First-principles data

Task: estimate the rev-vdW-DF2 result for 2H-MoTe₂ [P6₃/mmc] (+1% [112̄0] uniaxial strain).
Answer: energy relative to the unstrained cell 0.830 meV/atom and uniaxial stress, positive in tension 1.099 GPa

In experiments on AlSb (F-43m), the density is 4.26 g/cm³ (300 K).
Task: estimate the GGA-PBEsol result for AlSb [P6₃/mmc].
Answer: density 4.403 g/cm³, mean distance to the nearest neighbour 2.696 Å, lattice constant a 4.670 Å, lattice constant c 5.941 Å and mean distance from the Sb site to its 5 nearest neighbours 2.806 Å

Q: What does HSE03 give for a nanosheet of PbBi₂Te₄?
A: The ionization potential is 5.57 eV.

Task: estimate the SevenNet-l3i5 (machine-learned potential) result for CsKSnF6 [P3m1].
Answer: bulk modulus 10 GPa

Task: estimate the PET-MAD-S 1.6 (machine-learned potential) result for PbZnSSe [P3m1].
Answer: lowest optical phonon at the zone centre (negative if imaginary) 12.54 cm⁻¹

Task: estimate the SevenNet-0 (machine-learned potential) result for ErHgSn [F4̄3m].
Answer: lowest optical phonon at the zone centre (negative if imaginary) 102.0 cm⁻¹

Q: What does GGA-PBE give for Ge₆Si₅C [P3m1] (remark: doubtful: it includes the strain energy of another functional's geometry)?
A: The energy of formation is 0.27 eV per atom.

Task: estimate the GGA-PBEsol result for InGaP2 [Cm].
Answer: shortest distance from Ga to its first shell of neighbours 2.335 Å and longest distance from Ga to its first shell of neighbours 2.389 Å

Q: What does GGA-PBEsol give for Fe₂CoPt₂ [I4mm]?
A: The volume is 12.7 Å³ per atom.

Task: estimate the PW91 result for SnPTe₃ [P2₁/c].
Answer: mean electron mass 0.34 electron masses

Task: estimate the PET-MAD-S 1.6 (machine-learned potential) result for PbCdI₄ [P4/mmm].
Answer: energy of formation -0.63 eV per atom

Q: What does r2SCAN meta-GGA give for KNbH₃ [Pm3̄m] (biaxially strained by +2% in the (111) plane)?
A: The volume is 12.8 Å³ per atom.